DFT results

In dangling bond (backed by two As and two O) with added Cl near the interface of Al2O3 on In-terminated InAs(001), 1.0 Å into the InAs from interface 1, the upper cation-terminated (001) face of InAs against Al2O3 / r²SCAN (remark: one site in one model; shallow levels aren't counted; a lower structure may be missing; the passivant also bonds to other atoms; includes a wider rearrangement of the stack) / thermodynamically stable charge state for all Fermi levels in the InAs gap 0.00 e
interstitial H near the HfO2/InAs(001) interface, the InAs being In-terminated, 0.8 Å into the amorphous HfO2 from interface 1, the upper cation-terminated (001) face of InAs against HfO2, bonded to 1 O at charge +1, bonded to 1 Hf + 1 In at charge -1 / HSE (remark: one site in one model; shallow levels aren't counted) / thermodynamically stable charge state for all Fermi levels in the InAs gap 1 e